Computed values

With DFT (r2SCAN), we obtain for CaRh2As2 (space group I4/mmm) a ρ_calc of 7.28 g/cm3, an energy relative to competing phases of 38 meV/atom, a cohesive energy of 4.58 eV per atom and a DOS(E_F) of 0.51 per eV per atom. When BaHI (P4/nmm) is measured, the density is 4.8 g/cm³ (PbClF type, 298 K). Calculations on tetragonal barium hydride iodide (BaHI) (space group P4/nmm) with DFT (r2SCAN) yield a ρ_calc of 5.02 g/cm3, an energy relative to competing phases of -45 meV/atom and a cohesive energy of 3.32 eV per atom.